Calculated properties

According to PBEsol on rescaled r²SCAN geometries, the Mn-Mn pair (Mn on Ru's site) in Ru [P63/mmc] (96-site supercell) (remark: the same calculation in r2SCAN missed its lab check on indium's pairs in Cu and Ag; the functionals find different magnetic states) has an E_bind for the most energetically favourable geometry found (positive if bound) of 0.014 eV. At the RPBE on rescaled r²SCAN geometries level, the Ti_Al + C_i defect complex in RuAl [Pm-3m] (CsCl-structured host, 108-site supercell, separation 1.98 Å, disjoint first-neighbour shells, local environment of C: 1 Al, 4 Ru) (remark: not checked against measurements) shows a pair binding energy (positive when binding is favorable) of 0.045 eV. At the RPBE on rescaled r²SCAN geometries level, the Si-N pair (Si on Mo's site and interstitial N) in Mo [Im-3m] (108-site supercell, 1.76 Å apart, sharing no host neighbours, N beside 5 Mo) (remark: not checked against measurements; the interaction reaches far, so further shells and periodic images may matter) shows a pair binding energy (positive when binding is favorable) of 0.603 eV. At the HSE06+rVV10 on r²SCAN+rVV10 geometries level, one Sr atom on free-standing monolayer 1H-WS2 with two neighbouring empty S columns (remark: the same calculation in r2SCAN+rVV10 missed its lab check) shows a binding energy at the most stable site, relative to the free atom (positive = bound) of 4.16 eV, a transition-state energy relative to the isolated atom, for passage through the sheet of 0.67 eV, an energy of the lowest-energy site referenced to the adatom on the pristine sheet of -3.11 eV and a transition-state energy for passing through the sheet, relative to an adatom on the pristine sheet of 1.72 eV. According to RPBE-D3(0) on r²SCAN+rVV10 geometries, one H atom on a free-standing trigonal-prismatic (1H) WS2 monolayer with one missing S in each face at the closest possible spacing (remark: barely checked against measurements) has a binding energy at the most stable site (relative to the free atom, positive if bound) of 2.37 eV, an energy relative to ½ H2, at its deepest site of -0.09 eV and an energy of the deepest site relative to adsorption on the pristine sheet of -1.92 eV. According to RPBE-D3(0) on r²SCAN+rVV10 geometries, one O atom on free-standing pristine monolayer 1H-WSe2 (remark: barely checked against measurements; a lower site may be missing) has a binding energy at the most stable site (relative to the free atom, positive if bound) of 2.65 eV and an energy relative to ½ O2, at its deepest site of 0.24 eV. At the r²SCAN+rVV10 level, one Sc atom on free-standing monolayer GaS with one S vacancy in the upper face (remark: this method missed its lab check; a lower state that displaces an atom of the sheet isn't counted) shows a binding energy at the most stable site, relative to the free atom (positive = bound) of 3.82 eV, a lowest-energy-site energy with respect to bulk scandium of 0.37 eV and an energy of the lowest-energy site referenced to the adatom on the pristine sheet of -2.58 eV. At the RPBE on r²SCAN+rVV10 geometries level, isolated Mn atom on substrate-free 1H-MoSe2 single layer with two side-by-side through-thickness Se divacancies (remark: the same calculation in r2SCAN+rVV10 missed its lab check) shows a binding energy at the most stable site, relative to the free atom (positive = bound) of 2.91 eV and an energy of the lowest-energy site referenced to the adatom on the pristine sheet of -2.74 eV. At the r²SCAN+rVV10 level, one Cd atom on a free-standing trigonal-prismatic (1H) MoTe2 monolayer missing one Te atom from its upper face (remark: this method missed its lab check) shows a binding energy at the most stable site, relative to the free atom (positive = bound) of 1.50 eV, a transition-state energy relative to the isolated atom, for passage through the sheet of 1.86 eV, a lowest-energy-site energy with respect to bulk cadmium of -0.18 eV, an E_f of the penetration transition state (μ_Cd = bulk Cd) of 3.19 eV, an energy of the lowest-energy site referenced to the adatom on the pristine sheet of -1.26 eV and a transition-state energy for passing through the sheet, relative to an adatom on the pristine sheet of 2.11 eV. At the RPBE on rescaled r²SCAN geometries level, the C_Ni–N_Ni defect pair, with both C and N off-center, in NiSi [Pnma] (MnP-type structure, 96-site supercell, pair separation 2.58 Å (ideal site separation 2.65 Å), no shared host neighbours, C coordinated by 3 Si and 1 Ni, N by 3 Si) (remark: not checked against measurements; may include binding to the vacancies beside the guests; the interaction reaches far, so further shells and periodic images may matter) shows a pair binding energy (positive when binding is favorable) of 1.094 eV. At the DFT (r2SCAN) level, the Mn-O pair (Mn on Al's site and O off-centre on a vacant Ni site) in NiAl [Pm-3m] (CsCl type structure, 108-site supercell, 2.11 Å apart, on lattice sites 2.48 Å apart, sharing 3 host neighbours, O beside 3 Al and 1 Ni) (remark: not checked against measurements; may include binding to the vacancy beside O) shows a pair binding energy (positive when binding is favorable) of 0.152 eV. At the r²SCAN+rVV10 level, one Se atom on free-standing graphene with a 21.8° tilt boundary of pentagons and heptagons (remark: barely checked against measurements) shows a binding energy at the most stable site (relative to the free atom, positive if bound) of 0.81 eV.